DFT results

At the GW (G0W0 from PBEsol) level, hexagonal InAlO3 (P63/mmc) (with the lattice vectors of InGaO3) shows a calculated smallest direct gap of 3.832 eV.
According to r2SCAN meta-GGA, trigonal PbGeP2 (P3m1) has a calculated smallest direct gap of 0.599 eV.
At the GW (G0W0 from PBE) level, cubic PbMgFeH6 (F-43m) shows a calculated smallest direct gap of 1.264 eV.
At the PBEsol+U level, orthorhombic CdZnF4 (Cmmm) shows a calculated smallest direct gap of 2.920 eV.